Simulation summary

PET-OMat-S+D3(BJ) (machine-learned potential) gives Hg₂SSe in Cc, monoclinic a transverse acoustic velocity v_T in polycrystalline form of 1.296 km s⁻¹ and a Debye temperature from elastic wave velocities of 143.9 K.